Simulation summary

orthorhombic K₂HI₂O₆Cl in Pca2₁ | r2SCAN | Pugh ratio (K/G): 1.69 | speed of longitudinal sound waves: 3.56 km/s | transverse speed of sound: 2.05 km/s | average sound velocity: 2.28 km/s | Debye characteristic temperature: 260 K | minimum lattice thermal conductivity: 0.63 W/m·K
monoclinic MnTa₆C₃S₆ in C2/m | r2SCAN | EFG tensor eigenvalue Vzz for Mn: -2.08 ×10²¹ V/m² | (Vxx − Vyy)/Vzz at the Mn site: 0.10 | size of the Mn NMR quadrupolar coupling CQ: 16.6 MHz | frequency of the uppermost Mn NQR line: 4.96 MHz